Simulation summary

| Formula | Functional | Remark | Dissociation energy at 0 K [eV] |
|---|---|---|---|
| loss of O⁻ from gaseous SeOCl⁻ to give SeCl | ωB97M-V//ωB97X-D3(BJ) | not checked against measurements; a ground state's spin is unsure | 4.50 |
| gas-phase dissociation Nb(NMe2)⁻ → Nb⁻ + NMe2 | ωB97M-V//ωB97X-D3(BJ) | not checked against measurements; an atom's spin-orbit lowering may be too small | 3.24 |
| gas-phase dissociation SnMe3(OSiMe3)⁺ → SnMe3⁺ + OSiMe3 | ωB97M-V//ωB97X-D3(BJ) | not checked against measurements | 2.01 |
| the gas-phase dissociation CHClBr2⁺ (rearranged) → CClBr2⁺ + H | ωB97M-V//ωB97X-D3(BJ) | not checked against measurements | 1.66 |
| gas-phase dissociation SbH(NHMe)2⁻ → SbH(NHMe) + NHMe⁻ | ωB97M-V//ωB97X-D3(BJ) | not checked against measurements; the ion is at best metastable | 1.76 |
| the gas-phase dissociation SeH(OMe)⁻ → SeH⁻ + OCH3 | ωB97M-V//ωB97X-D3(BJ) | not checked against measurements | 0.53 |
| gas-phase dissociation Hf(OMe)4(CO)⁻ → Hf(OMe)3(CO)⁻ + OCH3 | ωB97M-V//ωB97X-D3(BJ) | not checked against measurements | 4.16 |
| the gas-phase dissociation GeOBr⁺ (rearranged) → GeBr + O⁺ | ωB97M-V//ωB97X-D3(BJ) | not checked against measurements | 9.04 |